[rev-vdW-DF2] cyclic adsorbate cyclo[CCCCH(O)CH] on a Ru(101̄5) slab: d_min(O–Ru), adsorbate O to surface Ru = 2.06 angstrom, d_min(C–Ru), adsorbate C to surface Ru = 2.07 angstrom, O–C bond distance in the adsorbate = 1.47 angstrom, max. C-H bond length (adsorbate) = 1.10 angstrom, longest intra-adsorbate C-C bond length = 1.54 angstrom